Calculated properties

T1-pentamolybdenum trisilicide, r²SCAN geometry / LAK / ρ₀λ product along a (constant mean free path approximation): 15.3 ×10⁻¹⁶ Ω m² / resistivity–mean free path product for transport along c, constant-λ approximation: 18.5 ×10⁻¹⁶ Ω m² / ρλ product (constant mean free path, from the direction-averaged conductivity): 16.2 ×10⁻¹⁶ Ω m²
rock-salt lanthanum monotelluride (space group Fm-3m), r²SCAN geometry / LAK (remark: without dispersion, so weakly bound layers or chains may lie too far apart) / ρ₀λ product (constant mean free path approximation): 14.0 ×10⁻¹⁶ Ω m²
Rh<sub>2</sub>Sb (rhodium antimonide) (space group Pnma), DFT-r2SCAN optimised structure, b<sub>0</sub> < a<sub>0</sub> < c<sub>0</sub> / PBEsol / ρ₀λ product along a (constant mean free path approximation): 27.6 ×10⁻¹⁶ Ω m² / b-axis ρ₀λ figure of merit in the constant-mean-free-path approximation: 22.2 ×10⁻¹⁶ Ω m² / resistivity–mean free path product for transport along c, constant-λ approximation: 17.9 ×10⁻¹⁶ Ω m² / ρλ product (constant mean free path, from the direction-averaged conductivity): 21.9 ×10⁻¹⁶ Ω m²
4H-elemental silver / RPBE (remark: not checked against measurements) / ρ₀λ product along a (constant mean free path approximation): 8.86 ×10⁻¹⁶ Ω m² / resistivity–mean free path product for transport along c, constant-λ approximation: 9.26 ×10⁻¹⁶ Ω m² / (ρ₀λ)_avg, average over transport directions, constant mean free path: 8.99 ×10⁻¹⁶ Ω m²
hcp calcium / HSE06 (remark: not checked against measurements) / ρ₀λ product along a (constant mean free path approximation): 15.1 ×10⁻¹⁶ Ω m² / resistivity–mean free path product for transport along c, constant-λ approximation: 13.1 ×10⁻¹⁶ Ω m² / (ρ₀λ)_avg, average over transport directions, constant mean free path: 14.4 ×10⁻¹⁶ Ω m²
Li4Ba3Sb4 (space group Immm), r2SCAN structure, axes a < b < c / PBEsol (remark: without dispersion, so weakly bound layers or chains may lie too far apart; it has a gap, or nearly one, in some functional, so may be no metal) / ρ₀λ product along a (constant mean free path approximation): 129 ×10⁻¹⁶ Ω m² / b-axis ρ₀λ figure of merit in the constant-mean-free-path approximation: 73.6 ×10⁻¹⁶ Ω m² / resistivity–mean free path product for transport along c, constant-λ approximation: 967 ×10⁻¹⁶ Ω m² / ρλ product (constant mean free path, from the direction-averaged conductivity): 134 ×10⁻¹⁶ Ω m²
LaRu2Si2 (space group I4/mmm), r2SCAN structure / r2SCAN with spin–orbit coupling / ρ₀λ product along a (constant mean free path approximation): 25.1 ×10⁻¹⁶ Ω m² / resistivity–mean free path product for transport along c, constant-λ approximation: 10.3 ×10⁻¹⁶ Ω m² / ρλ product (constant mean free path, from the direction-averaged conductivity): 17.0 ×10⁻¹⁶ Ω m²
Sr<sub>3</sub>Ag<sub>2</sub> intermetallic (space group R-3), r²SCAN geometry / HSE06 / ρ₀λ product along a (constant mean free path approximation): 33.3 ×10⁻¹⁶ Ω m² / resistivity–mean free path product for transport along c, constant-λ approximation: 24.3 ×10⁻¹⁶ Ω m² / ρλ product (constant mean free path, from the direction-averaged conductivity): 29.6 ×10⁻¹⁶ Ω m²
rock-salt tantalum monocarbide, r²SCAN geometry / PBEsol / ρ₀λ product (constant mean free path approximation): 7.01 ×10⁻¹⁶ Ω m²
LaPt (space group Cmcm) / PBEsol (remark: not checked against measurements) / ρ₀λ product along a (constant mean free path approximation): 11.3 ×10⁻¹⁶ Ω m² / b-axis ρ₀λ figure of merit in the constant-mean-free-path approximation: 15.4 ×10⁻¹⁶ Ω m² / resistivity–mean free path product for transport along c, constant-λ approximation: 8.35 ×10⁻¹⁶ Ω m² / (ρ₀λ)_avg, average over transport directions, constant mean free path: 11.0 ×10⁻¹⁶ Ω m²
SrPtAs (space group P63/mmc), r2SCAN structure / PBEsol / ρ₀λ product along a (constant mean free path approximation): 10.6 ×10⁻¹⁶ Ω m² / resistivity–mean free path product for transport along c, constant-λ approximation: 72.3 ×10⁻¹⁶ Ω m² / ρλ product (constant mean free path, from the direction-averaged conductivity): 14.9 ×10⁻¹⁶ Ω m²
HfRhSi (space group Pnma), r2SCAN structure, axes b < a < c / HSE06 / ρ₀λ product along a (constant mean free path approximation): 21.6 ×10⁻¹⁶ Ω m² / b-axis ρ₀λ figure of merit in the constant-mean-free-path approximation: 15.9 ×10⁻¹⁶ Ω m² / resistivity–mean free path product for transport along c, constant-λ approximation: 14.6 ×10⁻¹⁶ Ω m² / ρλ product (constant mean free path, from the direction-averaged conductivity): 16.9 ×10⁻¹⁶ Ω m²
ZrCo2Si2 (space group I4/mmm), r2SCAN structure / PBEsol / ρ₀λ product along a (constant mean free path approximation): 16.2 ×10⁻¹⁶ Ω m² / resistivity–mean free path product for transport along c, constant-λ approximation: 8.33 ×10⁻¹⁶ Ω m² / ρλ product (constant mean free path, from the direction-averaged conductivity): 12.3 ×10⁻¹⁶ Ω m²
Hf<sub>5</sub>Sn<sub>3</sub> intermetallic (space group P6<sub>3</sub>/mcm), r²SCAN geometry / PBEsol / ρ₀λ product along a (constant mean free path approximation): 35.1 ×10⁻¹⁶ Ω m² / resistivity–mean free path product for transport along c, constant-λ approximation: 17.5 ×10⁻¹⁶ Ω m² / ρλ product (constant mean free path, from the direction-averaged conductivity): 26.3 ×10⁻¹⁶ Ω m²
LuNiAl<sub>2</sub> intermetallic (space group Cmcm), crystal structure from r2SCAN, cell edges a, c, b in order of increasing length / HSE06 / ρ₀λ product along a (constant mean free path approximation): 11.7 ×10⁻¹⁶ Ω m² / b-axis ρ₀λ figure of merit in the constant-mean-free-path approximation: 18.5 ×10⁻¹⁶ Ω m² / resistivity–mean free path product for transport along c, constant-λ approximation: 24.5 ×10⁻¹⁶ Ω m² / ρλ product (constant mean free path, from the direction-averaged conductivity): 16.6 ×10⁻¹⁶ Ω m²
γ′-AlCu<sub>3</sub>, in the setting with a < b / PBEsol (remark: not checked against measurements) / ρ₀λ product along a (constant mean free path approximation): 6.79 ×10⁻¹⁶ Ω m² / b-axis ρ₀λ figure of merit in the constant-mean-free-path approximation: 8.39 ×10⁻¹⁶ Ω m² / resistivity–mean free path product for transport along c, constant-λ approximation: 7.78 ×10⁻¹⁶ Ω m² / (ρ₀λ)_avg, average over transport directions, constant mean free path: 7.60 ×10⁻¹⁶ Ω m²
PdBi intermetallic (space group P6<sub>3</sub>/mmc), r²SCAN geometry / r2SCAN / ρ₀λ product along a (constant mean free path approximation): 9.88 ×10⁻¹⁶ Ω m² / resistivity–mean free path product for transport along c, constant-λ approximation: 11.9 ×10⁻¹⁶ Ω m² / ρλ product (constant mean free path, from the direction-averaged conductivity): 10.5 ×10⁻¹⁶ Ω m²
YCoAl<sub>2</sub> intermetallic (space group Cmcm), crystal structure from r2SCAN, cell edges a, c, b in order of increasing length / LAK / ρ₀λ product along a (constant mean free path approximation): 10.7 ×10⁻¹⁶ Ω m² / b-axis ρ₀λ figure of merit in the constant-mean-free-path approximation: 20.0 ×10⁻¹⁶ Ω m² / resistivity–mean free path product for transport along c, constant-λ approximation: 13.0 ×10⁻¹⁶ Ω m² / ρλ product (constant mean free path, from the direction-averaged conductivity): 13.6 ×10⁻¹⁶ Ω m²
orthorhombic tantalum nickel selenide, r²SCAN geometry, a < b < c setting / HSE06 (remark: without dispersion, so weakly bound layers or chains may lie too far apart; its Fermi surface is small, so slight doping could change this greatly) / ρ₀λ product along a (constant mean free path approximation): 72.4 ×10⁻¹⁶ Ω m² / b-axis ρ₀λ figure of merit in the constant-mean-free-path approximation: 1130 ×10⁻¹⁶ Ω m² / resistivity–mean free path product for transport along c, constant-λ approximation: 705 ×10⁻¹⁶ Ω m² / ρλ product (constant mean free path, from the direction-averaged conductivity): 186 ×10⁻¹⁶ Ω m²
B2 GaRu, r²SCAN geometry / PBEsol / ρ₀λ product (constant mean free path approximation): 5.72 ×10⁻¹⁶ Ω m²
Ca<sub>4</sub>In<sub>2</sub>N (calcium indium nitride) (space group I4<sub>1</sub>/amd), r²SCAN geometry / r2SCAN / ρ₀λ product along a (constant mean free path approximation): 27.5 ×10⁻¹⁶ Ω m² / resistivity–mean free path product for transport along c, constant-λ approximation: 130 ×10⁻¹⁶ Ω m² / ρλ product (constant mean free path, from the direction-averaged conductivity): 37.3 ×10⁻¹⁶ Ω m²
Y<sub>2</sub>Ni<sub>3</sub>Si<sub>5</sub> (yttrium nickel silicide) (space group Ibam), structure optimized with r2SCAN, axes chosen so that b > a > c / HSE06 / ρ₀λ product along a (constant mean free path approximation): 35.3 ×10⁻¹⁶ Ω m² / b-axis ρ₀λ figure of merit in the constant-mean-free-path approximation: 22.6 ×10⁻¹⁶ Ω m² / resistivity–mean free path product for transport along c, constant-λ approximation: 18.4 ×10⁻¹⁶ Ω m² / ρλ product (constant mean free path, from the direction-averaged conductivity): 23.6 ×10⁻¹⁶ Ω m²
LuPd<sub>2</sub>Si (lutetium palladium silicide) (space group Pnma), r2SCAN-optimized geometry, lattice parameters a > b > c / LAK / ρ₀λ product along a (constant mean free path approximation): 35.3 ×10⁻¹⁶ Ω m² / b-axis ρ₀λ figure of merit in the constant-mean-free-path approximation: 17.8 ×10⁻¹⁶ Ω m² / resistivity–mean free path product for transport along c, constant-λ approximation: 46.2 ×10⁻¹⁶ Ω m² / ρλ product (constant mean free path, from the direction-averaged conductivity): 28.3 ×10⁻¹⁶ Ω m²
LuAuIn intermetallic (space group P-62m), r²SCAN geometry / LAK / ρ₀λ product along a (constant mean free path approximation): 64.9 ×10⁻¹⁶ Ω m² / resistivity–mean free path product for transport along c, constant-λ approximation: 10.7 ×10⁻¹⁶ Ω m² / ρλ product (constant mean free path, from the direction-averaged conductivity): 24.1 ×10⁻¹⁶ Ω m²